Simulation summary

Task: estimate the hybrid DFT (HSE06) result for BiInF$_{6}$ (#26).
Answer: computed minimum direct band gap 4.81 eV and computed energy gap including spin-orbit interaction 4.59 eV